| formula | method | oxide-surface transition-state energy [eV] | ΔE_r on the oxide surface [eV] |
|---|---|---|---|
| SiHF2(N(C(C)(C)C)C(C)(C)C), 200 °C | PBE-D3 | 0.05 | -0.98 |
| MeSiH(NHiPr)(azetidin-1-yl) at 230 °C | B3LYP-D3(BJ) | 0.01 | -0.77 |